Calculated properties

monoclinic (P21/c) ZrO2 with Al on 3.12% of the cation sites, Gd on 3.12% of the cation sites and compensating vacancies on 1.56% of the O sites (stress-free, one quasi-random Zr30AlGdO63 cell) was studied in r²SCAN+rVV10 (remark: not checked against measurements), where its bulk modulus K (VRH) equals 174 GPa and its GH equals 92 GPa.

Within RPBE//rev-vdW-DF2, Rh(cyclo[C(CH2)CHCHCHCH])(chd) adsorbed on Rh(111) (chd: 1,3-cyclohexadiene) (remark: the same calculation in rev-vdW-DF2 missed its lab check) is found to have a ΔEf (vs. Rh(s), CH4(g), H2(g)) of 14.44 eV.

Within r²SCAN-D4//ωB97X-D3(BJ), gaseous AlCl(NMe2)2 (name: chlorobis(dimethylamido)aluminium) (remark: not checked against measurements) is found to have an ionization energy (adiabatic) of 7.57 eV, an AEA of 0.40 eV and a VDE (anion) of 1.55 eV.

An F atom (in C5H2F5O2; bonded to C, and to Ti of the surface) of reacted hexafluoroacetylacetone (enol) (split into C5H2F5O2 (on Ti) and F (on Ti)) on bare, unpassivated (100) TiN (coverage = 0.86/nm2) was studied in r²SCAN on r²SCAN+rVV10 geometries (remark: other products may be lower), where its ground-state q_Bader(F) equals -0.68 e, its net Bader charge of the core-ionized fluorine atom, core-hole charge included equals 0.01 e and its Bader electrons gained by the adsorbate upon core-hole creation (overestimates the charge transfer) equals 0.57.

Within DFT-r2SCAN, a Zn atom (bonded to 4 O; 3.88 Å from the defect) at interstitial H (charge +1; as a hydroxyl; nearest metals Ga at 2.4 Å, Ga at 2.5 Å, Zn at 2.7 Å, Ga at 3.0 Å and Ga at 3.1 Å) in am-InGaZnO4 (remark: such values missed their lab check; a learned potential made the glass; the sign means little, as η is near 1) is found to have a ⁶⁷Zn quadrupolar coupling constant C_Q of 20.5 MHz and a quadrupolar asymmetry parameter ηQ of 0.90.

The vacancy-magnesium pair (v_N–Mg_Si) in β-silicon nitride (#176) (nitrogen site having 3 silicon neighbours, mean distance 1.73 Å, excess of spin-up over spin-down worth 0 μB at charge -1 and 1 μB at charge -2) was studied in DD-r²SCAN, where its double acceptor level (1-/2-) above Ev equals 4.85 eV and its double acceptor level (1-/2-) below Ec equals 2.10 eV.

ε-NiIn (structure optimized with r2SCAN) was studied in LAK + Boltzmann transport with a constant mean free path (remark: not checked against measurements), where its three-axis-averaged transverse orbital Δρ/ρ(0) at Bℓ = 100 T nm (ℓ the mean free path) equals 0.62 %, its three-axis-averaged transverse orbital Δρ/ρ(0) at Bℓ = 1000 T nm (ℓ the mean free path) equals 20 %, its orbital LMR at B × MFP = 100 T nm (mean of three axes) equals 0.31 % and its orbital LMR at B × MFP = 1000 T nm (mean of three axes) equals 9.4 %.

Within r²SCAN on r²SCAN+rVV10 geometries, the reaction Si-O + H2 → Si-H + H-O of one molecule with one Si-O bond in Si27C18O45H54 model of porous organosilicate glass (SiCOH) with two methyls for every three silicon atoms (one bond chosen as representative, 1.61 Å long, coordination 4 O at the attacked Si and 2 Si at the leaving O, angle at that O 143°) (remark: the same calculation in r2SCAN+rVV10 missed its lab check on reaction energies; the glass is a bond-switching model) is found to have an energy of the product minus that of the free molecule plus the empty glass of 1.26 eV.

The vacancy-gallium pair (v_C–Ga_Si) in 4H-silicon carbide (#186) (hk pair with h on the Si sublattice and k on the C sublattice, net magnetic moment 0 μB when the charge is +1 and 1 μB when it is 0) was studied in DD-r²SCAN (remark: such values missed their lab check), where its vertical optical emission energy, conduction band to defect, charge +1 before capture equals 0.85 eV, its E_opt (vertical), electron photoionization to the conduction band from charge 0 equals 1.84 eV, its vertical emission energy for radiative capture of a hole by the defect in charge state 0 equals 1.66 eV and its vertical photoionization energy for hole emission from charge state +1 equals 2.65 eV.

N2H4 adsorbed on the hydroxylated (110) surface of rutile SnO2 carrying 4.7 terminal and 4.7 bridging OH per nm² (undissociated, 0.78 molecules/nm²) was studied in RPBE-D3//r²SCAN+rVV10 (remark: not checked against measurements; depends on the slab's thickness), where its adsorption energy (negative if bound) equals -0.63 eV.

amorphous Al3Zr (melt-quenched) was studied in DFT-PBEsol (remark: a learned potential made the glass), where its typical Zr–Zr nearest-neighbor distance equals 3.31 Å, its typical nearest-neighbour distance from Zr to Al equals 2.79 Å and its typical Al–Al nearest-neighbor distance equals 2.61 Å.

An N atom (in C6H18N3Ti; bonded to 2 C and Ti; one of 2 alike) of the adsorbed product of the step Ti(NMe2)4 → Ti(NMe2)3* + NMe2* on Mo(110)-(2×1) with 0.5 ML of O in threefold hollow sites (coverage = 0.89/nm2) was studied in r²SCAN on r²SCAN+rVV10 geometries (remark: the product may have lower forms), where its ground-state q_Bader(N) equals -1.23 e, its net Bader charge of the core-ionized nitrogen atom, core-hole charge included equals -1.17 e and its Bader electrons gained by the adsorbate upon core-hole creation (overestimates the charge transfer) equals 0.65.

In(NMe2)3 adsorbed on hydroxylated β-Ga2O3(010), with 5.8 terminal OH and 5.8 bridging OH per nm² (undissociated, 0.73 molecules/nm²) was studied in r²SCAN+rVV10 (remark: at best metastable, as a reacted form is lower in r2SCAN+rVV10; a bond of the surface opens), where its surface preparation energy (distortion to the adsorption geometry) equals 3.45 eV, its adsorbate deformation energy equals 1.78 eV, its interaction energy between the deformed adsorbate and the deformed surface equals -7.93 eV and its dispersion component of the adsorption energy from the nonlocal correlation functional equals -0.95 eV.

a free pair of neutral antimony and tellurium atoms (lowest-energy state found, zero impact parameter, as a function of c.m. collision energy) was studied in scalar-relativistic Hartree-Fock (remark: not checked against measurements), where its distance of closest approach r0 at E = 1000 eV equals 0.744 Å and its distance of closest approach r0 at E = 3000 eV equals 0.534 Å.

Within DFT-r2SCAN, an O atom (bonded to 4 In; 2.81 Å from the defect) at interstitial H (charge -1; as H on metal; nearest metals In at 1.9 Å, In at 2.0 Å, Ga at 2.8 Å, In at 3.0 Å and In at 3.1 Å) in amorphous In-Ga-Zn oxide (In:Ga:Zn = 4:1:1) (remark: such values missed their lab check; a learned potential made the glass; usually not the lowest form at this charge) is found to have a ¹⁷O C_Q of 2.27 MHz and a quadrupolar asymmetry parameter ηQ of 0.07.

Within B2GP-PLYP-D3(BJ)//ωB97X-D3(BJ), gaseous GaHBr (name: bromohydridogallium) (remark: not checked against measurements) is found to have a VIE of 8.43 eV, an ionization energy (adiabatic) of 7.35 eV, a vertical EA of 1.43 eV, an AEA of 1.99 eV and a VDE (anion) of 2.41 eV.